Computed values

| Crystal | Method | Remark | E_act vs. separately adsorbed reactants [eV] |
|---|---|---|---|
| the reaction Al(CH3)2* + TiCl4* → Al(CH3)2Cl* + TiCl3* on Al-terminated Al3Ti(110) | RPBE//rev-vdW-DF2 | further bonds break past the saddle | 0.60 |
| Ru(C2H5)Cl3(a) + H(a) → RuCl3(a) + C2H6(a) on RuAl(100) (Al-terminated) | r²SCAN+rVV10//rev-vdW-DF2 | the same calculation in rev-vdW-DF2 missed its lab check; a lower minimum lies just before the saddle | 0.56 |